## TaMo2 (space group Fmmm), (100) surface, 7.9 Å film
DFT-PBEsol results
near-Fermi-level density of states (DOS, window half-width ≈ 0.2 eV): 1.125 states/eV per atom